Calculations on a (110)-oriented YScAgCu surface (space group P4mm, no. 99) (film thickness 11.9 Å) with HSE06 yield a density of states within about 0.2 eV of the Fermi level of 0.595 states/eV per atom.
With HSE06, we obtain for a (11-20)-oriented InGaTe surface (space group P3m1, no. 156) (film thickness 4.2 Å) (remark: doubtful: it includes the strain energy of another functional's geometry) a surface energy of 0.24 J/m².
Calculations on YNi3Si2 (space group P63/mmc, no. 194) with PET-OMat-S (machine-learned potential) yield an elastic constant C44 of 59.66 GPa and a Poisson's ratio (Hill average) of 0.322.
With r²SCAN, we obtain for a (110)-oriented IrRhCoAl3 surface (space group P4mm, no. 99) (film thickness 6.2 Å) a density of states within about 0.2 eV of the Fermi level of 0.440 states/eV per atom, a spin polarisation near the Fermi level of -10.34 % and a largest spin moment on one atom of 1.156 μB.
Calculations on the (010) surface of MnAlB (space group C2/m) (8.7 Å film) with r2SCAN+rVV10 yield a density of states within about 0.2 eV of the Fermi level of 0.309 states/eV per atom, a spin polarisation near the Fermi level of -32.35 % and a largest spin moment on one atom of 2.859 μB.
Calculations on Cr-site Co in Cr4Fe5 (space group I4/mmm, no. 139) (1 out of 12) with PBEsol (remark: doubtful: the cells may be in different spin or electronic states, so their differences needn't come from the stated change) yield a substitution energy of 0.11 eV.
Calculations on a (010)-oriented Ag2MnCr2S6 surface (space group C2/m, no. 12) (film thickness 10.2 Å) with r2SCAN+rVV10 yield an ionization energy of 5.45 eV.
With PBEsol, we obtain for a neutral Hf vacancy (6-fold site) in Hf3Si2 (space group P4/mbm, no. 127) (in the hafnium-rich limit, using a cell of 30 atoms) a formation energy of 4.09 eV.
With LDA, we obtain for Sc-site Pb in BaSc2O4 (space group I41/amd, no. 141) (1 out of 8) (remark: doubtful: it includes the strain energy of another functional's geometry) a substitution energy of 6.93 eV.
Calculations on Mg-site Br in dimagnesium tricarbide (space group Pnnm, no. 58) (1 out of 16) with DD-RSH-CAM (remark: doubtful) yield a computed widest gap near the Fermi level of 1.265 eV.
With HSE06, we obtain for a neutral Cd vacancy (site 1 of 2) in Cd3ZnS4 (space group Amm2, no. 38) (32-atom cell, chemical potentials of the pure elements) (remark: doubtful: it includes the strain energy of another functional's geometry) a formation energy of 4.92 eV.
With r²SCAN, we obtain for Co substituting for Si in Fe3Si (space group Fm-3m) (1 in 8) a density of states within about 0.4 eV of the Fermi level of 0.731 states/eV per atom, a spin polarisation near the Fermi level of -43.71 %, a net spin moment of the cell of 56.14 μB and a largest spin moment on one atom of 2.652 μB.
Calculations on BeHg3S4 (space group P-43m) with r²SCAN yield a volume of 22.5 Å³ per atom.
Calculations on a neutral Ge vacancy in Pd4Ga3Ge (space group R3, no. 146) (32-atom supercell) with r2SCAN+SOC yield a density of states within about 0.4 eV of the Fermi level of 0.288 states/eV per atom.
Calculations on NbMoSeTe3 (space group P3m1, no. 156) with BEEF-vdW (remark: doubtful: a missing or small moment may come from starting with too little spin, or none) yield a spin polarisation near the Fermi level of -0.39 % and a largest spin moment on one atom of 0.045 μB.
Calculations on Ge-site Re (site 1 of 2) in germanium(IV) selenide (space group Fdd2, no. 43) (1 out of 12) with r²SCAN yield a net spin moment of the cell of 1 μB and a largest spin moment on one atom of 0.608 μB.
Calculations on Sb substituting for Ge (site 9 of 11) in SnGe11 (space group P1) (1 in 33) with PBEsol yield a density of states within about 0.4 eV of the Fermi level of 0.186 states/eV per atom.
With EAM (force field), we obtain for Fe3Pd4Ni2 (space group C2/m, no. 12) a bulk modulus of 166 GPa.
With r²SCAN, we obtain for a (110)-oriented TiRh5Ga4 surface (space group P4/mmm, no. 123) (film thickness 6.2 Å) a mean distance to the nearest neighbour of 2.569 Å, a distance between the film's outermost nuclei of 4.569 Å and a shortest distance between two atoms of 2.526 Å.
Calculations on S-site P in Ca2BiS (space group R-3m, no. 166) (1 out of 7) with LDA (remark: doubtful: it includes the strain energy of another functional's geometry) yield a substitution energy of 1.96 eV.
Calculations on Ru5Sn7 (space group I4mm, no. 107) with MACE-MPA-0 (machine-learned potential) yield an elastic constant C44 of 55.93 GPa and a Poisson's ratio (Hill average) of 0.310.
With PBEsol, we obtain for a (10-10)-oriented TiV2 surface (space group P63/mmc, no. 194) (film thickness 4.3 Å) a computed band gap of 0.00 eV.
With PBEsol, we obtain for Ge-site Sn in GeSiO4 (space group I-4, no. 82) (1 out of 5) a substitution energy of 0.99 eV.
With HSE06, we obtain for a (11-20)-oriented Mg4IrPtAl2 surface (space group P-6m2, no. 187) (film thickness 4.3 Å) a density of states within about 0.2 eV of the Fermi level of 0.493 states/eV per atom.